DFT results

Crystal & Space group & Case & Method & Remark & Result & measured \\
\hline
ordered Si₀.₅Ge₀.₁₂₅Sn₀.₃₇₅ & No. 3 & uniaxially strained by +2.4% along [001] & LDA & - & density of states within about 0.2 eV of the Fermi level 0.041 states/eV per atom & - \\
Ga₄N₃As & No. 156 & uniaxially strained by +1.5% along [11̄00] & MVS & - & density of states within about 0.2 eV of the Fermi level 0.054 states/eV per atom & - \\
MnGaGe & No. 129 & (100)-plane biaxial strain: -1.2% & r2SCAN+rVV10 & - & density of states within about 0.2 eV of the Fermi level 0.498 states/eV per atom; spin polarisation near the Fermi level -8.35 %; largest spin moment on one atom 3.075 μB; energy relative to the unstrained cell 2.193 meV/atom; mean in-plane stress, positive in tension -2.062 GPa & unstrained MnGaGe (Cu2Sb type, P4/nmm): ordered moment = 1.66 μB (for Mn, M(I) site) \\
LaAg₄In & No. 65 & - & HSE03 & - & density of states within about 0.2 eV of the Fermi level 0.413 states/eV per atom & - \\
TiAsH & F-43m & - & PBEsol & - & density of states within about 0.2 eV of the Fermi level 0.704 states/eV per atom; mean Fermi velocity 2.350 10⁵ m/s & - \\
TiNb₂Cr & No. 123 & in the TiV₂Cr lattice & WC & - & density of states within about 0.2 eV of the Fermi level 1.203 states/eV per atom; mean Fermi velocity 4.273 10⁵ m/s & - \\
V4Ni & C2/m & +1.5% biaxial strain in the (001) plane & MS-B86bl & - & density of states within about 0.2 eV of the Fermi level 1.017 states/eV per atom & - \\
In₃B₂NAs₄ & No. 160 & - & HISS & - & density of states within about 0.2 eV of the Fermi level 0.049 states/eV per atom & - \\
Ba₂CdIn & No. 225 & in the Ba₂ZnIn lattice & r2SCAN & - & density of states within about 0.2 eV of the Fermi level 0.762 states/eV per atom; mean Fermi velocity 4.759 10⁵ m/s & - \\
NbRu₂Ti & No. 225 & - & AM05+SOC & - & density of states within about 0.2 eV of the Fermi level 0.995 states/eV per atom; mean Fermi velocity 3.109 10⁵ m/s & - \\
Ca₂La₂Ru & No. 123 & - & optB88-vdW & - & density of states within about 0.2 eV of the Fermi level 0.949 states/eV per atom & - \\
HfLiZn & No. 187 & in the HfCuZn lattice & MS0 & - & density of states within about 0.2 eV of the Fermi level 0.829 states/eV per atom; mean Fermi velocity 2.981 10⁵ m/s & - \\
cubic antiperovskite Ca₃AuN & - & - & SOGGA & - & density of states within about 0.2 eV of the Fermi level 0.506 states/eV per atom & - \\
Hf₄PdAg & No. 65 & - & r2SCAN+SOC & - & density of states within about 0.2 eV of the Fermi level 0.512 states/eV per atom & - \\
MgScPt & I4mm & - & LDA & - & density of states within about 0.2 eV of the Fermi level 0.362 states/eV per atom; mean Fermi velocity 4.793 10⁵ m/s & - \\
TiRhCuGa & No. 216 & +2.4% (111) biaxial strain, out-of-plane dimension fixed & PBEsol & - & density of states within about 0.2 eV of the Fermi level 0.827 states/eV per atom; mean Fermi velocity 2.763 10⁵ m/s; energy relative to the unstrained cell 19.10 meV/atom; mean in-plane stress, positive in tension 8.762 GPa & - \\
Pt₂InSn & No. 123 & - & BEEF-vdW & - & density of states within about 0.2 eV of the Fermi level 0.373 states/eV per atom; mean Fermi velocity 7.782 10⁵ m/s & - \\
NiO₂F & No. 20 & - & TM & - & density of states within about 0.2 eV of the Fermi level 0.534 states/eV per atom & - \\
SiPb & No. 45 & - & LDA & - & density of states within about 0.2 eV of the Fermi level 0.246 states/eV per atom & - \\
Ir₂RhCu & No. 119 & - & r2SCAN & - & density of states within about 0.2 eV of the Fermi level 0.964 states/eV per atom; mean Fermi velocity 3.869 10⁵ m/s; Drude plasma energy (mean over directions) 5.958 eV; Drude plasma energy (in the basal plane) 6.855 eV; Drude plasma energy (along c) 3.539 eV; resistivity times mean free path, ρλ (mean over directions) 6.839 10⁻¹⁶ Ω m² & - \\
Mg₂Y₃In & No. 164 & - & r2SCAN & - & density of states within about 0.2 eV of the Fermi level 0.814 states/eV per atom; Drude plasma energy (mean over directions) 2.796 eV; Drude plasma energy (in the basal plane) 2.821 eV; Drude plasma energy (along c) 2.745 eV; resistivity times mean free path, ρλ (mean over directions) 22.07 10⁻¹⁶ Ω m²; resistivity times mean free path, ρλ (in the basal plane) 22.43 10⁻¹⁶ Ω m² & - \\
WNbC₂ & No. 25 & - & r2SCAN+SOC & - & density of states within about 0.2 eV of the Fermi level 0.593 states/eV per atom; mean Fermi velocity 3.656 10⁵ m/s & - \\
SnReS₄ & No. 160 & - & r2SCAN+D3(BJ) & - & density of states within about 0.2 eV of the Fermi level 0.342 states/eV per atom & - \\
Ag₃As & No. 59 & - & r2SCAN-L & - & density of states within about 0.2 eV of the Fermi level 0.223 states/eV per atom & - \\
Hf₂Zr₂CN₃ & No. 47 & - & OFR2 & - & density of states within about 0.2 eV of the Fermi level 0.305 states/eV per atom & - \\
TiOsGa2 & F-43m & - & LDA & - & density of states within about 0.2 eV of the Fermi level 0.205 states/eV per atom; mean Fermi velocity 2.778 10⁵ m/s & - \\
CaLaIr & P3m1 & - & vdW-DF-C09 & - & density of states within about 0.2 eV of the Fermi level 0.393 states/eV per atom; mean Fermi velocity 3.098 10⁵ m/s & - \\
CoIn₄ & No. 221 & - & SOGGA & - & density of states within about 0.2 eV of the Fermi level 0.444 states/eV per atom & - \\
MgHfCu₂Ga₂ & No. 164 & - & r2SCAN & - & density of states within about 0.2 eV of the Fermi level 0.253 states/eV per atom; Drude plasma energy (mean over directions) 5.485 eV; Drude plasma energy (in the basal plane) 5.325 eV; Drude plasma energy (along c) 5.793 eV; resistivity times mean free path, ρλ (mean over directions) 13.79 10⁻¹⁶ Ω m²; resistivity times mean free path, ρλ (in the basal plane) 14.42 10⁻¹⁶ Ω m² & - \\
LaCo₂Ge₂ & No. 139 & in the LaAu₂Ge₂ lattice & r2SCAN & - & density of states within about 0.2 eV of the Fermi level 0.587 states/eV per atom; spin polarisation near the Fermi level -16.00 %; largest spin moment on one atom 1.595 μB & - \\
Nb₃CoAl₃Si₂ & No. 189 & - & PBEsol & - & density of states within about 0.2 eV of the Fermi level 0.448 states/eV per atom; shear modulus (Hill average) 86.65 GPa; Young's modulus (Hill average) 223.8 GPa; elastic constant C11 272.6 GPa; elastic constant C12 129.4 GPa; elastic constant C13 139.2 GPa & - \\
IrRu₃ & No. 194 & - & MS-PBEl & doubtful & density of states within about 0.2 eV of the Fermi level 0.812 states/eV per atom & - \\